Computed values

At the hybrid DFT (HSE06) level, interstitial Al in diamond cubic Si in Fd-3m (charge +2, spin 1/2, about Td symmetry, nucleus: Si with 4 Si at 2.36 to 2.43 Å and 1 Al at 2.77 Å, 2.77 Å from the atom with the most spin, mean of 6 alike) shows a N↑ − N↓ in the atom's Voronoi cell of 0.018 electrons, a s-projected spin magnetization within the atom's PAW sphere of 0.003 electrons, a Np↑ − Np↓ in the atom's PAW sphere of 0.002 electrons and an atomic d spin population ρd (PAW sphere) of 0.002 electrons.